Simulation summary

According to HSE06, Al3GaN2PAs in Cm has a cell volume per atom of 15 Å³/atom.
At the r2SCAN level, LiOsF6 in P312 shows a cell volume per atom of 12 Å³/atom.
At the PET-OMAD-S (machine-learned potential) level, TiMo2AlC2 in P63/mmc shows a cell volume per atom of 12 Å³/atom.
According to PET-OMat-S (machine-learned potential), RbGeP in R3m has a cell volume per atom of 28 Å³/atom.
According to PET-OMAD-S+D3(BJ) (machine-learned potential), CdIn2Se4 in I-42m has a cell volume per atom of 27 Å³/atom.
At the PBEsol level, TlInCd₂F₄Cl₂ in I4mm shows a cell volume per atom of 21 Å³/atom.
At the MACE-MPA-0 (machine-learned potential) level, Ta5NbTe6 in P-62m (remark: doubtful: it relaxed to a cell whose proportions differ from the given one's by over 8%) shows a cell volume per atom of 21 Å³/atom.
According to PET-OMat-S (machine-learned potential), Ba₂La₂InGa₃Al₄ in I4mm has a cell volume per atom of 28 Å³/atom.
According to PBEsol, Y₃TiRu₄ in P4/mmm has a cell volume per atom of 18 Å³/atom.
According to PBEsol, Mo₃WIr₂Cu₂ in C222 has a cell volume per atom of 14 Å³/atom.
According to r²SCAN+D3(BJ), ZnSb₂S in R3m has a cell volume per atom of 27 Å³/atom.
According to r²SCAN+D3(BJ), rhombohedral BiAlO₃ in R3c has a cell volume per atom of 11 Å³/atom.